Mg3Pt3Al in Cmmm | r2SCAN | EFG tensor eigenvalue V_zz for Al: 1.45 ×10²¹ V/m² | EFG asymmetry (Al): 0.65 | magnitude of the Al quadrupole coupling constant: 5.14 MHz | max. NQR freq. (Al): 1.44 MHz
CaAu2Ga2 in I4/mmm | r2SCAN | absorption cross section per particle volume (C_abs/V) for a small sphere immersed in water, 400 to 700 nm: 27 μm²/μm³ | absorption cross section per particle volume (C_abs/V) for a small sphere immersed in water, 700 to 1350 nm: 3.8 μm²/μm³
Mg4NiIr in P4/mmm | r2SCAN | DOS at the Fermi level (SOC included): 0.36 per eV per atom | atomization energy per atom with SOC: 3.16 eV atom⁻¹
Am6WO12 in R-3 | r2SCAN | total magnetic moment per atom: 1.9 Bohr magnetons per atom
Rb2Al2O(OH)6 in Aea2 | HSE06 | calculated E_g (direct): 6.30 eV | bandgap calculated with spin–orbit coupling (SOC): 6.30 eV
AgInCr4Se8 in F-43m | r2SCAN | Ag local moment: -0.04 μ_B | Cr local moment: 2.94 μ_B
Na3RhF6 in P21/c | r2SCAN | formation energy relative to the convex hull: 0.0 meV per atom | cohesive energy: 3.98 eV atom⁻¹ | ρ: 3.80 g/cm^3
(C2H6OS)(CHBr3) in Cc | r2SCAN+rVV10 | electron DOS mass m_de: 5.2 m_e | effective density of states at the conduction band edge at 300 K: 3e+20 cm⁻³ | energy separation to the next conduction band: 0.04 eV | hole eff. mass: 6.8 m_e | m*_DOS,h: 6.6 m_e | valence band effective density of states N_v at 300 K: 4.2e+20 cm⁻³